First-principles data

- PbSc2 (space group P6_3/mmc, hexagonal): PW91 electronic DOS in a window of about ±0.2 eV centered on the Fermi energy 1.690 states/eV per atom
- NbHfCa2O6 (space group P4/mmm, tetragonal): GGA-PBEsol electronic DOS in a window of about ±0.2 eV centered on the Fermi energy 0.226 states/eV per atom
- Bi3Sr (space group Pm-3m, cubic), keeping the CaBi3 lattice: r²SCAN+D3(BJ) (remark: doubtful) electronic DOS in a window of about ±0.2 eV centered on the Fermi energy 0.470 states/eV per atom, mean Fermi speed 9.756 10⁵ m/s
- ZrCuPb (space group P63/mmc): r²SCAN (remark: doubtful) electronic DOS in a window of about ±0.2 eV centered on the Fermi energy 0.308 states/eV per atom
- Cu2Nd2Mg (space group P4/mbm, tetragonal), under biaxial strain of -2.4% in the (001) plane: GGA-PBEsol (remark: doubtful) electronic DOS in a window of about ±0.2 eV centered on the Fermi energy 3.906 states/eV per atom, E_strain 28.92 meV per atom
- VNbO4 (space group P-4m2), on the lattice of AlNbO4: GGA-PBEsol electronic DOS in a window of about ±0.2 eV centered on the Fermi energy 0.291 states/eV per atom, spin polarization P close to the Fermi level 85.83 %, max. atomic spin moment ms 1.693 μB
- Al4NiRhRu2 (space group R-3m, rhombohedral), -1% strain applied along the [0001] axis: GGA-PBE electronic DOS in a window of about ±0.2 eV centered on the Fermi energy 0.192 states/eV per atom, E_strain 1.243 meV per atom, axial stress under uniaxial loading (tensile positive) -3.104 GPa
- TiZr2HfN4 (space group Pmm2, orthorhombic), uniaxial ε_[100] = +1.5%, ε⊥ = 0: GGA-PBE electronic DOS in a window of about ±0.2 eV centered on the Fermi energy 0.377 states/eV per atom, E_strain 3.367 meV per atom, axial stress under uniaxial loading (tensile positive) 6.284 GPa
- Sn2Au3Ag3 (space group Pm, monoclinic): AM05 electronic DOS in a window of about ±0.2 eV centered on the Fermi energy 0.275 states/eV per atom
- GaHg2Ni3 (space group P4/mmm, tetragonal), +1.5% strain applied along the [110] axis: LDA electronic DOS in a window of about ±0.2 eV centered on the Fermi energy 0.576 states/eV per atom
- D03 Fe3Ga (space group Fm-3m), at 5 GPa: GGA-PBEsol electronic DOS in a window of about ±0.2 eV centered on the Fermi energy 0.814 states/eV per atom, mean Fermi speed 2.558 10⁵ m/s, spin polarization P close to the Fermi level -33.43 %, max. atomic spin moment ms 2.355 μB; vs expt.: Fe3Ga (Fm-3m) at ambient pressure: ordered moment 2.18 μB (for Fe, 298 K, site D)
- ZrHf2Se6 (space group P-3m1, trigonal): GGA-PBE (remark: doubtful) electronic DOS in a window of about ±0.2 eV centered on the Fermi energy 0.294 states/eV per atom
- TaNbS2Se2 (space group P3m1, trigonal), under biaxial strain of -1.5% in the (0001) plane: r²SCAN electronic DOS in a window of about ±0.2 eV centered on the Fermi energy 0.786 states/eV per atom
- Sb (space group Fm-3m, cubic): GGA-PBE electronic DOS in a window of about ±0.2 eV centered on the Fermi energy 0.719 states/eV per atom, mean Fermi speed 13.41 10⁵ m/s
- Nb2CN (space group P4/nmm, tetragonal): LDA electronic DOS in a window of about ±0.2 eV centered on the Fermi energy 0.417 states/eV per atom
- Al2CuIr (space group P4/mmm, tetragonal), under biaxial strain of -1% in the (100) plane: GGA-PBEsol electronic DOS in a window of about ±0.2 eV centered on the Fermi energy 0.290 states/eV per atom
- ReMoTe4 (space group Cm, monoclinic): LDA electronic DOS in a window of about ±0.2 eV centered on the Fermi energy 0.393 states/eV per atom
- NbHfN2 (space group P-6m2, hexagonal), at 10 GPa: r²SCAN electronic DOS in a window of about ±0.2 eV centered on the Fermi energy 0.323 states/eV per atom, mean Fermi speed 4.843 10⁵ m/s
- Cu4Zr3Ge2 (space group P-62m, hexagonal), +1% strain applied along the [1-100] axis: GGA-PBE electronic DOS in a window of about ±0.2 eV centered on the Fermi energy 0.376 states/eV per atom
- Ni6VNb (space group C2/m, monoclinic), uniaxial ε_[001] = +2%, ε⊥ = 0: GGA-PBE electronic DOS in a window of about ±0.2 eV centered on the Fermi energy 0.545 states/eV per atom
- MoHfN2 (space group P-6m2, hexagonal): WC electronic DOS in a window of about ±0.2 eV centered on the Fermi energy 0.286 states/eV per atom, mean Fermi speed 2.353 10⁵ m/s
- NbTiCa2O6 (space group P4/mmm, tetragonal), keeping the Sr2TiNbO6 lattice: r²SCAN electronic DOS in a window of about ±0.2 eV centered on the Fermi energy 0.206 states/eV per atom
- ZnCoPb2Se4 (space group P4/mmm, tetragonal): GGA-PBEsol electronic DOS in a window of about ±0.2 eV centered on the Fermi energy 0.590 states/eV per atom, spin polarization P close to the Fermi level -71.57 %
- ordered Sn0.5Ge0.5 (space group P6_3/mmc, hexagonal): GGA-PBE electronic DOS in a window of about ±0.2 eV centered on the Fermi energy 0.487 states/eV per atom, mean Fermi speed 10.08 10⁵ m/s, energy relative to the I-4m2 phase 27.98 meV per atom